Simulation summary

Formula & Space group & Case & Functional & Result \\
\hline
Cs2CdS2 & #72 & - & DD-r²SCANH & calculated widest band gap in the vicinity of the Fermi level 4.375 eV; calculated E_LUMO − E_HOMO 4.375 eV \\
Co2PdSi2 & #127 & (100) surface plane, 13.2 Å slab & r²SCAN-L & work function 4.8 eV \\